Calculated properties

SrIr (P6$_{3}$/mmc) / r²SCAN / average volume per atom: 27.5 A^3/atom
BaAg$_{5}$Ga$_{7}$ (Imm2) / r²SCAN / average volume per atom: 19.2 A^3/atom
La2MgZrO (P4/mmm) / r²SCAN / average volume per atom: 24.4 A^3/atom
RbKHI$_{3}$ (Cmcm) / r²SCAN+rVV10 / average volume per atom: 41.1 A^3/atom
MgCo$_{5}$Zn$_{7}$ (Imm2) / r²SCAN / average volume per atom: 13.4 A^3/atom
Ni(O2)F (C2221) / r²SCAN+U / average volume per atom: 9.9 A^3/atom
Sr(NO$_{2}$)$_{2}$·H$_{2}$O (P2$_{1}$) / r²SCAN / average volume per atom: 12.4 A^3/atom
CaPtAgGa$_{2}$ (P4/nmm) / r²SCAN / average volume per atom: 19.6 A^3/atom